Simulation summary

Al2V2O7 (space group #15) by PBEsol -> bulk modulus B 130 GPa
TiRh3In2 (space group #123) by r2SCAN -> bulk modulus B 177 GPa